First-principles data

compound, space group, case, method, remark, result
CaF2, #225, "H at an interstitial site (H_i), with the pure elements as reservoirs", r²SCAN with HSE06 band edges, not checked against measurements, E_form (E_F at midgap) 1.14 eV; q minimizing the formation energy E_f(q) at E_F = E_g/2 above the VBM 1 e
ordered In0.125Al0.875N, #8, "substitutional Mo impurity at the In site (Mo_In), an ordered alloy, with the pure elements as reservoirs", r²SCAN with HSE06 band edges, not checked against measurements, E_form (E_F at midgap) 0.45 eV; q minimizing the formation energy E_f(q) at E_F = E_g/2 above the VBM 1 e
O4SnZn2, #91, "substitutional Ca impurity at the Sn site (Ca_Sn), with the pure elements as reservoirs", r²SCAN with HSE06 band edges, not checked against measurements, E_form (E_F at midgap) 1.20 eV; q minimizing the formation energy E_f(q) at E_F = E_g/2 above the VBM -1 e
Dy2O3, Ia-3, "Si on Dy's site, on the 24d site with 6 O neighbours at a mean 2.28 Å, with the pure elements as reservoirs", r²SCAN with HSE06 band edges, the guest's 4f shell is frozen; not checked against measurements, E_form (E_F at midgap) 3.02 eV; q minimizing the formation energy E_f(q) at E_F = E_g/2 above the VBM 1 e
CuAu-I Ga0.5Al0.5As, -, "Au at an interstitial site (Au_i), an ordered alloy, with the pure elements as reservoirs", r²SCAN with HSE06 band edges, a lower state may be missing; not checked against measurements, E_form (E_F at midgap) 2.43 eV; q minimizing the formation energy E_f(q) at E_F = E_g/2 above the VBM 1 e
cassiterite (O2Sn), -, "substitutional In impurity at the Sn site (In_Sn), with the pure elements as reservoirs", r²SCAN with HSE06 band edges, not checked against measurements, E_form (E_F at midgap) 1.97 eV; q minimizing the formation energy E_f(q) at E_F = E_g/2 above the VBM -1 e
zinc-blende CdS, F-43m, "Co on Cd's site, with the pure elements as reservoirs", rev-vdW-DF2 with HSE06 band edges, not checked against measurements, E_form (E_F at midgap) 1.31 eV; q minimizing the formation energy E_f(q) at E_F = E_g/2 above the VBM 0.00 e
ordered Sc0.125Al0.875N, #8, "substitutional As impurity at the N site (As_N), an ordered alloy, on the 2a site with 4 Al neighbours at a mean 1.94 Å, with the pure elements as reservoirs", r²SCAN with HSE06 band edges, not checked against measurements, E_form (E_F at midgap) 4.07 eV; q minimizing the formation energy E_f(q) at E_F = E_g/2 above the VBM 0.00 e
ordered Ga0.125Al0.875N, #8, "substitutional Sn impurity at the Al site (Sn_Al), an ordered alloy, on the 4b site with 4 N neighbours at a mean 1.89 Å, with the pure elements as reservoirs", r²SCAN with HSE06 band edges, not checked against measurements, E_form (E_F at midgap) 4.15 eV; q minimizing the formation energy E_f(q) at E_F = E_g/2 above the VBM 1 e
MgO, Fm-3m, "interstitial B, with the pure elements as reservoirs", r²SCAN with HSE06 band edges, a lower state may be missing; an unsure finite-size correction; not checked against measurements, E_form (E_F at midgap) 4.25 eV; q minimizing the formation energy E_f(q) at E_F = E_g/2 above the VBM 3 e
CdI2-type HfS2, -, "W at an interstitial site (W_i), with the pure elements as reservoirs", rev-vdW-DF2 with HSE06 band edges, a lower state may be missing; not checked against measurements, E_form (E_F at midgap) 0.86 eV; q minimizing the formation energy E_f(q) at E_F = E_g/2 above the VBM 2 e
zincblende Ge0.5Si0.5, #216, "substitutional Ni impurity at the Ge site (Ni_Ge), with the pure elements as reservoirs", HSE06, a hybrid suits this metal reservoir poorly; not checked against measurements, E_form (E_F at midgap) 1.66 eV; q minimizing the formation energy E_f(q) at E_F = E_g/2 above the VBM -1 e; formation energy at the VBM for charge state 0 1.80 eV; formation energy at the VBM for charge state -1 2.21 eV; formation energy at the VBM for charge state -2 3.07 eV
Al2MgO4 spinel, -, "F at an interstitial site (F_i), with the pure elements as reservoirs", HSE06, a lower state may be missing; not checked against measurements, E_form (E_F at midgap) 0.43 eV; q minimizing the formation energy E_f(q) at E_F = E_g/2 above the VBM -1 e; formation energy at the VBM for charge state -1 4.02 eV
ordered Hf0.5Zr0.5O2, #4, "P at an interstitial site (P_i), an ordered alloy, in the growth that favours it most, with chemical potentials relative to the elements of 0 eV for P", r²SCAN with HSE06 band edges, a lower state may be missing; not checked against measurements, E_form (E_F at midgap) 4.27 eV
beta-N4Si3, -, "substitutional La impurity at the Si site (La_Si), with the pure elements as reservoirs", r²SCAN with HSE06 band edges, not converged with the cell's size; not checked against measurements, E_form (E_F at midgap) 3.44 eV; q minimizing the formation energy E_f(q) at E_F = E_g/2 above the VBM -1 e
rutile F2Mg, -, "substitutional Si impurity at the Mg site (Si_Mg), with the pure elements as reservoirs", HSE06, not checked against measurements, E_form (E_F at midgap) 2.83 eV; q minimizing the formation energy E_f(q) at E_F = E_g/2 above the VBM 2 e; formation energy at the VBM for charge state +2 -6.64 eV; formation energy at the VBM for charge state 0 6.74 eV
α-GeSe, Pnma, "As on Se's site, with the pure elements as reservoirs", HSE06, not checked against measurements, E_form (E_F at midgap) 0.94 eV; q minimizing the formation energy E_f(q) at E_F = E_g/2 above the VBM -1 e; formation energy at the VBM for charge state 0 1.46 eV; formation energy at the VBM for charge state -1 1.62 eV
HfO2, #29, "substitutional Na impurity at the Hf site (Na_Hf), with the pure elements as reservoirs", r²SCAN with HSE06 band edges, not checked against measurements, E_form (E_F at midgap) 6.59 eV; q minimizing the formation energy E_f(q) at E_F = E_g/2 above the VBM -3 e
cristobalite-like GeSe2, I-42d, "Ta on Ge's site, with the pure elements as reservoirs", HSE06, a hybrid suits this metal reservoir poorly; not checked against measurements, E_form (E_F at midgap) -0.32 eV; q minimizing the formation energy E_f(q) at E_F = E_g/2 above the VBM 0.00 e; formation energy at the VBM for charge state +1 -1.42 eV; formation energy at the VBM for charge state 0 -0.32 eV; formation energy at the VBM for charge state -1 1.40 eV; formation energy at the VBM for charge state -2 3.27 eV
h-BN, P63/mmc, "In on B's site, with the pure elements as reservoirs", rev-vdW-DF2 with HSE06 band edges, not converged with the cell's size; not checked against measurements, E_form (E_F at midgap) 7.34 eV; q minimizing the formation energy E_f(q) at E_F = E_g/2 above the VBM 0.00 e
B-Nb2O5, #15, "substitutional Ru impurity at the Nb site (Ru_Nb), with the pure elements as reservoirs", rev-vdW-DF2 with HSE06 band edges, not checked against measurements, E_form (E_F at midgap) 7.00 eV; q minimizing the formation energy E_f(q) at E_F = E_g/2 above the VBM 0.00 e
monoclinic As2Se3, #14, "substitutional P impurity at the As site (P_As), on the 4e site with 3 Se neighbours at a mean 2.42 Å, with the pure elements as reservoirs", rev-vdW-DF2 with HSE06 band edges, not checked against measurements, E_form (E_F at midgap) 0.21 eV; q minimizing the formation energy E_f(q) at E_F = E_g/2 above the VBM 0.00 e
AlN, -, "Na at an interstitial site (Na_i), with the pure elements as reservoirs", r²SCAN with HSE06 band edges, a lower state may be missing; not checked against measurements, E_form (E_F at midgap) 4.67 eV; q minimizing the formation energy E_f(q) at E_F = E_g/2 above the VBM 1 e
ZrO2, P42/nmc, "interstitial Pd, with the pure elements as reservoirs", rev-vdW-DF2 with HSE06 band edges, a lower state may be missing; not checked against measurements, E_form (E_F at midgap) 4.97 eV; q minimizing the formation energy E_f(q) at E_F = E_g/2 above the VBM 2 e
FeSi-type RuSi, P213, "Br on Si's site, with the pure elements as reservoirs", rev-vdW-DF2 with HSE06 band edges, an unsure finite-size correction; not checked against measurements, E_form (E_F at midgap) 4.89 eV; q minimizing the formation energy E_f(q) at E_F = E_g/2 above the VBM 1 e
beta-MoSi2, P6222, "interstitial Cr, with the pure elements as reservoirs", HSE06, an unsure finite-size correction; a lower state may be missing; a hybrid suits this metal reservoir poorly; not checked against measurements, E_form (E_F at midgap) 6.65 eV; q minimizing the formation energy E_f(q) at E_F = E_g/2 above the VBM -2 e; formation energy at the VBM for charge state +1 6.68 eV; formation energy at the VBM for charge state 0 6.77 eV; formation energy at the VBM for charge state -2 7.19 eV
ordered Ge0.25Si0.75, #115, "substitutional K impurity at the Si site (K_Si), an ordered alloy, on the 2g site with 2 Si + 2 Ge neighbours at a mean 2.38 Å, with the pure elements as reservoirs", rev-vdW-DF2 with HSE06 band edges, not converged with the cell's size; not checked against measurements, E_form (E_F at midgap) 3.61 eV; q minimizing the formation energy E_f(q) at E_F = E_g/2 above the VBM 0.00 e
β-Ga2O3, C2/m, "Cl on O's site, on the 4i site with 3 Ga neighbours at a mean 1.91 Å, with the pure elements as reservoirs", HSE06, not checked against measurements, E_form (E_F at midgap) 1.73 eV; q minimizing the formation energy E_f(q) at E_F = E_g/2 above the VBM 1 e; formation energy at the VBM for charge state +1 -0.38 eV
α-Al2O3, R-3c, "Mo on Al's site, with the pure elements as reservoirs", HSE06, a hybrid suits this metal reservoir poorly; not checked against measurements, E_form (E_F at midgap) 5.14 eV; q minimizing the formation energy E_f(q) at E_F = E_g/2 above the VBM 0.00 e; formation energy at the VBM for charge state +3 -1.94 eV; formation energy at the VBM for charge state +2 -0.53 eV; formation energy at the VBM for charge state +1 1.71 eV; formation energy at the VBM for charge state 0 5.14 eV
anatase O2Ti, -, "substitutional Ir impurity at the Ti site (Ir_Ti), with the pure elements as reservoirs", r²SCAN with HSE06 band edges, not checked against measurements, E_form (E_F at midgap) 8.34 eV; q minimizing the formation energy E_f(q) at E_F = E_g/2 above the VBM 1 e
HfSiO4, I41/amd, "Mo on Hf's site, with the pure elements as reservoirs", r²SCAN with HSE06 band edges, not checked against measurements, E_form (E_F at midgap) 7.04 eV; q minimizing the formation energy E_f(q) at E_F = E_g/2 above the VBM 0.00 e
zinc-blende GaP, F-43m, "Ni on Ga's site, with the pure elements as reservoirs", HSE06, a hybrid suits this metal reservoir poorly; not checked against measurements, E_form (E_F at midgap) 0.93 eV; q minimizing the formation energy E_f(q) at E_F = E_g/2 above the VBM -1 e; formation energy at the VBM for charge state 0 1.66 eV; formation energy at the VBM for charge state -1 2.06 eV; formation energy at the VBM for charge state -2 3.74 eV